Calculated properties

CuLa₂Si [No. 25], in the La₂CuAl lattice; WC; calculated energy band gap: 0.00 eV
CdPb2Zn2Se5 [R3m]; DFT-HSE06; E_form: -0.61 eV per atom